Simulation summary

Q: What does PBEsol give for KBaVF6 in P3m1?
A: The maximum local spin moment is 1.585 μ_B.

Q: What does r2SCAN give for a neutral vacancy on the indium sublattice (site 1 of 2) in In3AgTi12 in P4/mmm, tetragonal (supercell size: 32 atoms, reference: pure elements)?
A: The defect formation enthalpy ΔHf is 3.80 eV.